Computed values

formula, space group, system, method, on-site force constant of F (softest direction) [eV/Å²], on-site force constant of F (intermediate direction) [eV/Å²], on-site force constant of F (stiffest direction) [eV/Å²]
α-alumina, R-3c, "interstitial F, charge +1", DFT (PBEsol), 4.8, 10.5, 18.5